First-principles data

β-ZnC$_2$O$_4$, $\mathrm{Ag_{Zn}}$ center, 1-in-4 replacement
functional: LDA
net spin moment of the cell: 1 μB
largest spin moment on one atom: 0.450 μB

Rh$_2$O$_3$(II), $\mathrm{P_{O}}$ center (site 1 of 2), 1-in-24 replacement
functional: HSE06
theoretical widest gap near the Fermi level: 1.354 eV
theoretical gap between filled and empty levels: 0.358 eV
net spin moment of the cell: 1 μB
largest spin moment on one atom: 0.156 μB
experiment: undoped Rh2O3 (corundum, R-3c): optical gap = 1.22 eV (298 K, indirect, reflectance)

CaPtCuGa$_2$ (100) (I$\bar{4}$m2, #119), d$_{slab}$ = 6.2 Å
functional: HSE06
work function: 3.71 eV

ordered Cd$_{0.5}$Hg$_{0.5}$S$_{0.5}$Se$_{0.5}$ (P3m1, #156), $\mathrm{P_{S}}$ center (next to 4 Cd), 1-in-9 replacement
functional: r²SCAN
substitution energy: 2.49 eV